Calculated properties

Formula; Case; Functional; Shortest Sc-H distance [Å]; Shortest Sc-C distance [Å]
gaseous ScH(tBu)2⁻; doublet, rearranged, anion of: bis(tert-butyl)hydridoscandium; ωB97X-D3(BJ); 1.919; 2.254